First-principles data

Crystal  Space group  Method  MLIP-predicted CLTE at T = 300 K, averaged over the three axes [×10⁻⁶ K⁻¹]  Average Grüneisen parameter at 300 K from a machine-learning potential  Thermal pressure coefficient at 300 K from a machine-learning potential [MPa/K]  Lattice thermal expansion coefficient (1/a)(da/dT) at 300 K with an ML potential [×10⁻⁶ K⁻¹]  MLIP-predicted axial thermal expansion coefficient αb at 300 K [×10⁻⁶ K⁻¹]  MLIP-predicted c-axis CTE at 300 K [×10⁻⁶ K⁻¹]
Ag3CuMg5Dy  R3m  a learned potential, quasi-harmonic to first order, on a structure that the potential relaxed and DFT didn't  20.6  1.76  3.57  15.7  15.7  30.4